Computed values

1. monoclinic Bi₃Ni₂Te (space group C2/m, No. 12): r2SCAN hyperbolic window width 0.00 eV, interband ε2 averaged over 800–2500 nm 45